Calculated properties

RbLiS (F-43m) | GGA-PBEsol | frequency of the lowest Γ-point optical mode (negative values denote imaginary frequencies): 119.8 cm⁻¹
orthorhombic YRhC₂ (Amm2, No. 38), +2% strain applied along the [010] axis | HSE | frequency of the lowest Γ-point optical mode (negative values denote imaginary frequencies): 148.4 cm⁻¹